DFT results

r²SCAN+rVV10 gives K3CeBi2Te6 (C2/m) a sizes of spin moments (with spin-orbit coupling, Ce) of 1.04 μB and a net spin moment (with spin-orbit coupling) of 0.99 μB per formula unit.
r2SCAN predicts that Yb<sub>2</sub>LiF<sub>7</sub> (Cmm2) has a sizes of spin moments (with spin-orbit coupling, Yb) of 0.89 μB.
r2SCAN gives In<sub>3</sub>HfSc<sub>12</sub> (P4/mmm) a sizes of spin moments (with spin-orbit coupling, Hf) of 0.18 μB and a net spin moment (with spin-orbit coupling) of 5.57 μB per formula unit.
r²SCAN+rVV10 gives SbH2Cl6 (C2/c) a sizes of spin moments (with spin-orbit coupling, Sb) of 0.17 μB.
r2SCAN gives PtPd<sub>2</sub>Ni (P4mm) a sizes of spin moments (with spin-orbit coupling, Ni) of 1.08 μB, a sizes of spin moments (with spin-orbit coupling, Pt) of 0.37 μB and a net spin moment (with spin-orbit coupling) of 1.93 μB per formula unit.
r2SCAN predicts that MnAuZn2 (Fm-3m) has a sizes of spin moments (with spin-orbit coupling, Mn) of 4.03 μB and a net spin moment (with spin-orbit coupling) of 4.11 μB per formula unit.
r2SCAN predicts that Sn<sub>2</sub>Sc<sub>5</sub>Sb (I4/mcm) has a sizes of spin moments (with spin-orbit coupling, Sc) of 0.29 μB and a net spin moment (with spin-orbit coupling) of 2.38 μB per formula unit.
r2SCAN gives L12 Al<sub>3</sub>U a sizes of spin moments (with spin-orbit coupling, U) of 2.17 μB.
r2SCAN gives Pt<sub>7</sub>Rh<sub>3</sub> (C2/m) a sizes of spin moments (with spin-orbit coupling, Pt) of 0.28 μB and a net spin moment (with spin-orbit coupling) of 3.74 μB per formula unit.
r²SCAN+rVV10 gives FeTaTe3 (P21/m) a sizes of spin moments (with spin-orbit coupling, Fe) of 2.78 μB and a sizes of spin moments (with spin-orbit coupling, Ta) of 0.33 μB.
r²SCAN+rVV10 predicts that PaMnLiSe<sub>4</sub> (Imma) has a sizes of spin moments (with spin-orbit coupling, Mn) of 4.33 μB.
r²SCAN+rVV10 gives NpCl<sub>3</sub> (Cmcm) a sizes of spin moments (with spin-orbit coupling, Np) of 3.57 μB.
r2SCAN predicts that SnCu<sub>2</sub>Pa (P6<sub>3</sub>/mmc) has a sizes of spin moments (with spin-orbit coupling, Pa) of 0.43 μB.
r2SCAN gives Au<sub>12</sub>Cu<sub>6</sub>Mn (R-3) a sizes of spin moments (with spin-orbit coupling, Mn) of 4.31 μB.
r²SCAN+rVV10 gives Pa<sub>2</sub>LiCs<sub>3</sub>Se<sub>6</sub> (C2/m) a sizes of spin moments (with spin-orbit coupling, Pa) of 0.89 μB.
r2SCAN predicts that IrCo (R-3m) has a sizes of spin moments (with spin-orbit coupling, Co) of 1.98 μB.
r²SCAN+rVV10 gives Tl3OsBr2Cl6 (C2/m) a sizes of spin moments (with spin-orbit coupling, Os) of 1.35 μB.
r2SCAN gives Ce2NpZrN4 (P2/m) a sizes of spin moments (with spin-orbit coupling, Np) of 2.50 μB.
r2SCAN predicts that Pu<sub>2</sub>AgLi<sub>3</sub>Se<sub>6</sub> (C2/m) has a sizes of spin moments (with spin-orbit coupling, Pu) of 4.03 μB.
r²SCAN+U predicts that Fe<sub>2</sub>Ac<sub>3</sub>LiO<sub>9</sub> (P-3m1) has a sizes of spin moments (with spin-orbit coupling, Fe) of 3.38 μB and a net spin moment (with spin-orbit coupling) of 7.99 μB per formula unit.
r2SCAN predicts that GdTaSi (P4/nmm) has a sizes of spin moments (with spin-orbit coupling, Gd) of 7.25 μB and a net spin moment (with spin-orbit coupling) of 7.64 μB per formula unit.
r²SCAN+rVV10 predicts that Pu<sub>2</sub>In<sub>2</sub>Br<sub>7</sub> (Cmmm) has a sizes of spin moments (with spin-orbit coupling, Pu) of 5.05 μB and a net spin moment (with spin-orbit coupling) of 10.73 μB per formula unit.
r2SCAN gives Li<sub>3</sub>Cm(BO<sub>3</sub>)<sub>2</sub> (P2<sub>1</sub>/c) a sizes of spin moments (with spin-orbit coupling, Cm) of 6.25 μB.
r²SCAN+U gives Np<sub>2</sub>MgCaO<sub>8</sub> (Cmmm) a sizes of spin moments (with spin-orbit coupling, Np) of 0.87 μB.
r2SCAN predicts that Pt<sub>8</sub>IrFe<sub>2</sub> (C2/m) has a sizes of spin moments (with spin-orbit coupling, Fe) of 3.45 μB, a sizes of spin moments (with spin-orbit coupling, Ir) of 0.27 μB and a net spin moment (with spin-orbit coupling) of 8.97 μB per formula unit.
r²SCAN+U gives PuPb<sub>2</sub>RbCl<sub>8</sub> (P-1) a sizes of spin moments (with spin-orbit coupling, Pu) of 4.55 μB and a net spin moment (with spin-orbit coupling) of 4.85 μB per formula unit.
r²SCAN+rVV10 gives SnPu<sub>2</sub>Rb<sub>2</sub>Se<sub>6</sub> (C2/m) a sizes of spin moments (with spin-orbit coupling, Pu) of 4.61 μB and a net spin moment (with spin-orbit coupling) of 9.72 μB per formula unit.
r²SCAN+rVV10 predicts that LiPaICl4 (C2/m) has a sizes of spin moments (with spin-orbit coupling, Pa) of 0.84 μB.
r²SCAN+U+rVV10 predicts that HgTiCl3 (P-1) has a sizes of spin moments (with spin-orbit coupling, Ti) of 0.81 μB.
r²SCAN+rVV10 gives RbPuGeSe3 (P21/m) a sizes of spin moments (with spin-orbit coupling, Pu) of 4.63 μB and a net spin moment (with spin-orbit coupling) of 4.86 μB per formula unit.
r2SCAN gives Na4AgTeO6 (C2/c) a sizes of spin moments (with spin-orbit coupling, Ag) of 0.41 μB and a net spin moment (with spin-orbit coupling) of 1.00 μB per formula unit.
r²SCAN+U gives BiNiAtO6 (P-31c) a sizes of spin moments (with spin-orbit coupling, Ni) of 1.68 μB.